First-principles data

- InGaZnO4 (amorphous, quench rate = 3 K/ps), O atom (bonded to 1 In and 2 Ga; to 1 In, 2 Ga and 1 Zn without the defect; 2.42 Å from the defect) at an O vacancy (charge 0; the missing O was bonded to 1 In and 2 Ga; nearest metals Ga at 1.7 Å, In at 1.9 Å, Ga at 2.4 Å, In at 3.3 Å and Ga at 3.4 Å): LAK on r2SCAN geometries (remark: such values missed their lab check; a learned potential made the glass) ¹⁷O QCC (C_Q) 3.65 MHz